DFT results

[PBEsol] α-cristobalite SiO2(101) with 4.9 single silanols per nm², band of the Mo-O stretch of O bonded to Mo and Si (mixed with the Si-O stretch of O bonded to Mo and Si; one mode per cell) at the reacting site before the step O-MoCl4* + AlMe3 → O-MoMeCl3* + AlMe2Cl (earlier: MoCl5 binds at O-H and loses Cl as HCl), 1.6 nm² cell (remark: not checked against measurements): integrated IR absorption intensity per cell, polarised along the surface normal = 380 km/mol
[rev-vdW-DF2] amorphous Si3N4 at surface coverages of 4.3 nm⁻² for NH2 and 4.3 nm⁻² for NH, band of the N-H stretch of weakly hydrogen-bonded NH bonded to two Si (one mode per cell) at the reacting site after the step N-H* + Hf(NMe2)4 → N-Hf(NMe2)3* + HNMe2, 1.2 nm² cell (remark: not checked against measurements; one small patch, and a learned potential made the glass; the product may have lower forms): integrated IR absorption intensity per cell, polarised along the surface normal = 14 km/mol
[rev-vdW-DF2] Si(110) slab with H atoms on the remaining surface sites, band of the symmetric Ge-B stretch of BH2 bonded to two Ge (one mode per cell) at the reacting site after the step B2H6(g) → BH3* + BH3(g) (at two bonded surface atoms (bare Ge and bare Ge)), 1.3 nm² cell (remark: not checked against measurements; the product may have lower forms): integrated IR absorption intensity per cell, polarised along the surface normal = 0.5 km/mol
[PBEsol] pristine Ru(0001) slab, band of the W-C stretch of C bonded to O, two Ru and W (mixed with the W-C stretch of C bonded to O and W; one mode per cell) at the reacting site after the step W(CO)5* → W(CO)4* + CO* (earlier: W(CO)6 dissociates at its bond to CO), 1.0 nm² cell (remark: not checked against measurements; the product may have lower forms): integrated IR absorption intensity per cell, polarised along the surface normal = 2.5 km/mol
[r²SCAN+rVV10] hydroxyl-covered (0001) face of alpha-Al2O3 with 15.3 bridged OH groups/nm², band of the rock of CH3 bonded to Si (the 3rd highest in wavenumber of 3 such; one mode per cell) at the reacting site after the step O-H* + O-SiMe2(NMe2)* → (O)2SiMe2* + HNMe2 (earlier: SiMe2(NMe2)2 binds at O-H and loses NMe2 as HNMe2), 1.4 nm² cell (remark: not checked against measurements; the product may have lower forms): integrated IR absorption intensity per cell, polarised along the surface normal = 0.1 km/mol
[PBEsol] bare Ir(111), band of the antisymmetric deformation of CH3 bonded to Ir (mixed with the antisymmetric deformation of CH3 bonded to Ga; 2 modes per cell) at the reacting site after the step GaMe3 → GaMe2* + Me*, 1.0 nm² cell (remark: not checked against measurements; the product may have lower forms): integrated IR absorption intensity per cell, polarised along the surface normal = 0.4 km/mol
[r²SCAN+rVV10] amorphous InGaZnO4 slab bearing 6.9 OH per square nanometer of surface, band of the bend of OH bonded to Ga (one mode per cell) at the reacting site after the step O-SnMe3* + H2O → O-SnMe2(OH)* + CH4 (earlier: SnMe4 binds at O-H and loses Me as CH4), 1.2 nm² cell (remark: not checked against measurements; one small patch, and a learned potential made the glass; the product may have lower forms): integrated IR absorption intensity per cell, polarised along the surface normal = 10 km/mol
[rev-vdW-DF2] pristine (010) face of beta-Ga2O3, band of the Ga-O stretch of O bonded to Ga and Mo (one mode per cell) at the reacting site after the step MoO2Cl2 → MoO2Cl* + Cl*, 1.4 nm² cell (remark: not checked against measurements; other bonds also changed, which the equation doesn't show; the product may have lower forms): integrated IR absorption intensity per cell, polarised along the surface normal = 4.0 km/mol
[rev-vdW-DF2] pristine Cu(111) slab, band of the Mo-Cl stretch of Cl bonded to Mo (one mode per cell) at the reacting site after the step MoO2Cl2 → MoO2Cl* + Cl*, 0.9 nm² cell (remark: not checked against measurements; the product may have lower forms): integrated IR absorption intensity per cell, polarised along the surface normal = 28 km/mol
[PBEsol] otherwise H-terminated Ge(001)-2×1, band of the symmetric Ge-B stretch of BH2 bonded to two Ge (one mode per cell) at the reacting site after the step B2H6(g) → BH3* + BH3(g) (at the two atoms of one dimer (bare Ge and bare Ge)), 2.6 nm² cell (remark: not checked against measurements; the product may have lower forms; rough, from few k-points): I_IR per cell (in-plane, x + y) = 3.2 km/mol